First-principles data

| compound | space group | system | theory | remark | result |
|---|---|---|---|---|---|
| RuRh3 | P63/mmc | - | GAM | - | density of states within about 0.2 eV of the Fermi energy 1.567 states/eV per atom |
| BaPt4Si4(100) slab | I4/m | slab thickness = 12.7 Å | optPBE-vdW | - | density of states within about 0.2 eV of the Fermi energy 0.387 states/eV per atom |
| HfCu2(11-20) slab | P6/mmm | slab thickness = 8.4 Å | vdW-DF3-opt2 | doubtful | density of states within about 0.2 eV of the Fermi energy 0.822 states/eV per atom |
| SrMg2Rh(001) slab | Cmcm | slab thickness = 4.0 Å | DFT (LDA) | - | density of states within about 0.2 eV of the Fermi energy 0.503 states/eV per atom |
| Fe4PdNi5 | Pmmm | (110) surface, 6.1 Å film | DFT-PBEsol | - | density of states within about 0.2 eV of the Fermi energy 0.938 states/eV per atom; spin polarization near the Fermi level -71.18 %; maximum spin magnetic moment on a single atom 2.898 μB |
| NbSi(001) slab | P213 | slab thickness = 5.0 Å | DFT-HSE06 | - | density of states within about 0.2 eV of the Fermi energy 0.472 states/eV per atom |
| Co4PtNi | P6/mmm | (11-20) surface, 6.0 Å film | DFT-PBEsol | - | density of states within about 0.2 eV of the Fermi energy 1.152 states/eV per atom; spin polarization near the Fermi level -74.47 %; maximum spin magnetic moment on a single atom 1.913 μB |
| Ti2Pt2Pd | P4/mbm | - | r2SCAN+SOC | - | density of states within about 0.2 eV of the Fermi energy 0.567 states/eV per atom |
| Hf4ZrCo5 | P4/mmm | (110) surface, 8.8 Å film | DFT-HSE06 | doubtful | density of states within about 0.2 eV of the Fermi energy 0.480 states/eV per atom; maximum spin magnetic moment on a single atom 1.611 μB |
| Ti2ZnAl3(10-10) slab | P63/mmc | slab thickness = 4.4 Å | DFT-PBEsol | - | density of states within about 0.2 eV of the Fermi energy 0.905 states/eV per atom |
| Pt | I4/mmm | (110) surface, 7.1 Å film | DFT-r2SCAN | - | density of states within about 0.2 eV of the Fermi energy 1.664 states/eV per atom |
| Fe7Pt6 | R-3m | (10-11) surface, 12.2 Å film | DFT-PBEsol | - | density of states within about 0.2 eV of the Fermi energy 0.827 states/eV per atom; spin polarization near the Fermi level -35.58 %; maximum spin magnetic moment on a single atom 3.119 μB |
| Ta6Nb(10-10) slab | R-3 | slab thickness = 10.6 Å | r2SCAN+SOC | - | density of states within about 0.2 eV of the Fermi energy 1.214 states/eV per atom |
| Zr2AlSi2 | C2/c | - | r2SCAN+SOC | - | density of states within about 0.2 eV of the Fermi energy 0.426 states/eV per atom |
| Zr6SnBi2(10-10) slab | P-62m | slab thickness = 6.7 Å | SOGGA | - | density of states within about 0.2 eV of the Fermi energy 1.369 states/eV per atom |
| Pd2Au8Al(100) slab | C2/m | slab thickness = 6.9 Å | DFT-PBEsol | - | density of states within about 0.2 eV of the Fermi energy 0.398 states/eV per atom |
| VPtGa | I4mm | - | DFT-HSE06 | - | density of states within about 0.2 eV of the Fermi energy 0.535 states/eV per atom; average electron speed at the Fermi level 3.009 10⁵ m/s |
| TiNiCu2 | - | (001)-oriented film, ~10 Å thick ({001} of the parent tetragonal lattice), outermost Cu replaced by Al | DFT-r2SCAN | - | density of states within about 0.2 eV of the Fermi energy 0.432 states/eV per atom |
| GdFe2B2 | I4/mmm | (100) surface, 7.2 Å film | vdW-DF-cx+U | - | density of states within about 0.2 eV of the Fermi energy 0.660 states/eV per atom; spin polarization near the Fermi level -28.74 %; maximum spin magnetic moment on a single atom 6.900 μB |
| Pt2NiAl4 | R-3m | (10-10) surface, 3.6 Å film | HISS | - | density of states within about 0.2 eV of the Fermi energy 0.362 states/eV per atom |
| Zn2In3 | - | (100)-oriented film, about 11 Å thick, with aluminum in place of the outermost indium | DFT (LDA) | doubtful | density of states within about 0.2 eV of the Fermi energy 0.487 states/eV per atom |
| Nb4GaC2P | P-6m2 | (11-20) surface, 8.0 Å film | DFT-HSE06 | - | density of states within about 0.2 eV of the Fermi energy 0.466 states/eV per atom |
| Ge3C | - | (11-20) film, about 7 Å thick ({110} on the underlying cubic axes) | DFT-PBEsol | - | density of states within about 0.2 eV of the Fermi energy 0.443 states/eV per atom |
| TiNb3C2N2(100) slab | I4/mmm | slab thickness = 10.9 Å | optB88-vdW | - | density of states within about 0.2 eV of the Fermi energy 0.418 states/eV per atom |
| Sc3Pt2Ga3 | - | (10-10) film, about 12 Å thick (on the ordered crystal's own axes) | DFT-PBEsol | - | density of states within about 0.2 eV of the Fermi energy 0.552 states/eV per atom |
| CoSn4 | P4/nbm | (100) surface, 6.2 Å film | r2SCAN+SOC | - | density of states within about 0.2 eV of the Fermi energy 0.260 states/eV per atom; maximum spin magnetic moment on a single atom 1.056 μB; maximum absolute local orbital moment 0.054 μB |
| MoPd3 | R-3m | (11-20) surface, 6.9 Å film | DFT-r2SCAN | - | density of states within about 0.2 eV of the Fermi energy 1.065 states/eV per atom |
| TiAl2 | P63/mmc | (10-10) surface, 4.4 Å film | r2SCAN+rVV10 | - | density of states within about 0.2 eV of the Fermi energy 0.899 states/eV per atom |
| Sc2FePt | P4/mmm | - | r2SCAN+rVV10 | - | density of states within about 0.2 eV of the Fermi energy 0.203 states/eV per atom |
| TbIr2Ge2 | P4/nmm | - | TM | - | density of states within about 0.2 eV of the Fermi energy 0.809 states/eV per atom; spin polarization near the Fermi level -37.70 %; maximum spin magnetic moment on a single atom 5.739 μB |
| Sc2Mn2Ga2C(100) slab | C2/m | slab thickness = 13.0 Å | DFT-PBEsol | doubtful | density of states within about 0.2 eV of the Fermi energy 0.626 states/eV per atom; spin polarization near the Fermi level -3.54 %; maximum spin magnetic moment on a single atom 2.677 μB |
| Ni5CuAl4(101) slab | P4/mmm | slab thickness = 11.3 Å | DFT-r2SCAN | - | density of states within about 0.2 eV of the Fermi energy 0.519 states/eV per atom |